Computed values

formula & symmetry & case & functional & remark & result \\
\hline
A15 Nb$_{3}$Ir(110) surface & - & top layer half a plane of Nb, then Nb and Ir & r²SCAN & - & mean tensile surface stress (τ$_{11}$ + τ$_{22}$)/2 2.7 N/m \\
In$_{6}$WO$_{12}$(10$\bar{1}$1) surface & R$\bar{3}$ & top layer InO$_{2}$, then In, from the bulk band edges & r²SCAN & - & IP 7.2 eV \\
dicalcium hexaborate (Ca$_{2}$B$_{6}$O$_{11}$) & P2$_{1}$/c & Va$_{\mathrm{B}}$ center, site 4e at 0.2 0.24 0.31 & r²SCAN with HSE06 band edges & further charges may be stable & ZPL position for electron capture by a center of charge -2 4.44 eV; lattice relaxation energy for electron capture by the -2 charge state 1.88 eV; avg. phonon energy (e⁻ capture at q = -2) 92 meV; lower bound to the Huang-Rhys S factor for electron capture at a centre in charge state -2 20.5; classical ΔE$_{b}$ for nonradiative electron capture at charge -2 0.87 eV; PL peak position for radiative electron capture by the -2 charge state 2.56 eV \\
pauflerite (vanadyl sulfate) & - & - & r²SCAN+U & - & calculated bandgap energy 1.8 eV \\